Calculated properties

Q: What does r2SCAN+rVV10 give for the Mo/o-Hf0.5Zr0.5O2/Mo stack in short circuit ((001)-oriented Pca2_1 film, (110)-oriented metal) (8 cation planes thick, ordered alloy, bcc Mo strained to fit the film, abrupt single-domain model, polarization counted from cubic fluorite, polarized from bottom to top, with one O vacancy between cation planes 2 and 3 from the bottom, on a site that is threefold in the bulk, one per 79 Å², neutral cell, planes counted from the interface that the polarization points away from) (remark: not checked against measurements)?
A: The out-of-plane component of the cation–anion relative polar displacement for cation layer 2 is 0.15 Å, the out-of-plane component of the cation–anion relative polar displacement for cation layer 3 is 0.30 Å, the out-of-plane component of the cation–anion relative polar displacement for cation layer 4 is 0.31 Å, the out-of-plane component of the cation–anion relative polar displacement for cation layer 5 is 0.31 Å, the out-of-plane component of the cation–anion relative polar displacement for cation layer 6 is 0.31 Å and the out-of-plane component of the cation–anion relative polar displacement for cation layer 7 is 0.31 Å.

Task: estimate the r2SCAN+rVV10 result for a shorted capacitor of polar (Pca21) Hf0.5Zr0.5O2 (001) between W(110) electrodes (8 cation planes thick, ordered alloy, at +1% biaxial strain, bcc W strained to fit the film, abrupt single-domain model, polarization counted from cubic fluorite, planes counted from the interface that the polarization points away from) (remark: not checked against measurements).
Answer: out-of-plane component of the cation–anion relative polar displacement for cation layer 2 0.29 Å, out-of-plane component of the cation–anion relative polar displacement for cation layer 3 0.30 Å, out-of-plane component of the cation–anion relative polar displacement for cation layer 4 0.31 Å, out-of-plane component of the cation–anion relative polar displacement for cation layer 5 0.31 Å, out-of-plane component of the cation–anion relative polar displacement for cation layer 6 0.31 Å and out-of-plane component of the cation–anion relative polar displacement for cation layer 7 0.31 Å

Task: estimate the r2SCAN+rVV10 result for a short-circuited TiN(111)/Hf0.5Zr0.5O2(001)/TiN(111) capacitor with a polar Pca2_1 film and Ti-terminated electrodes (8 cation planes thick, ordered alloy, rock-salt TiN strained to fit the film, abrupt single-domain model, polarization counted from cubic fluorite, polarized from bottom to top, with one O vacancy between cation planes 5 and 6 from the bottom, on a site that is fourfold in the bulk, one per 79 Å², neutral cell, planes counted from the interface that the polarization points away from) (remark: not checked against measurements; the film became distorted at an interface).
Answer: out-of-plane component of the cation–anion relative polar displacement for cation layer 2 0.26 Å, out-of-plane component of the cation–anion relative polar displacement for cation layer 3 0.27 Å, out-of-plane component of the cation–anion relative polar displacement for cation layer 4 0.27 Å, out-of-plane component of the cation–anion relative polar displacement for cation layer 5 0.26 Å, out-of-plane component of the cation–anion relative polar displacement for cation layer 6 0.26 Å and out-of-plane component of the cation–anion relative polar displacement for cation layer 7 0.18 Å